Calculated properties

r²SCAN+rVV10//rev-vdW-DF2 gives (CH3)2NNH2(a) → N(CH3)2(a) + NH2(a) on Mo(110) precovered with 2.7 × 10¹⁴ CH2CHCH2/cm² (surface cell area 1.12 nm²) (remark: the same calculation in rev-vdW-DF2 missed its lab check on clean surfaces' barriers; the layer rearranges into a higher form than its reference, and a lower one may exist) a transition-state energy relative to the adsorbed reactant of 0.47 eV and a ΔE_TS relative to the clean surface (gas-phase reference for both) of 0.88 eV.
RPBE//rev-vdW-DF2 gives the reaction Ru(cymene)(chd)* → Ru(cyclo[CH2CHCHCHCHCH])(cymene)* + H* on Ru(10-15) (chd: 1,3-cyclohexadiene, cymene: p-cymene) (remark: an adsorbate's ring lies on the surface, and has nearly left its metal) a transition-state energy relative to the adsorbed reactant of 0.20 eV.
optB88-vdW//rev-vdW-DF2 predicts that Rh(CH2CHCH2)3* dissociation to Rh(CH2CHCH2)2(CH2CHCH)* + H* at the (111) surface of rhodium (remark: the same calculation in rev-vdW-DF2 missed its lab check; the barrier may be far too high, as the path may not begin at the reactant's lowest pose; it probably has a faster way to split) has a transition-state energy relative to the adsorbed reactant of 1.19 eV.
RPBE//rev-vdW-DF2 gives the reaction Ir(CH2CHCH2)3* → Ir(CH2CHCH2)2(CH2CHCH)* + H* on Ir(211) precovered with 7.7 NH per nm² (1.82 nm² cell) (remark: the layer rearranges into a higher form than its reference, and a lower one may exist; the reactant is unbound in this method, so this means little) a transition-state energy relative to the adsorbed reactant of 0.41 eV.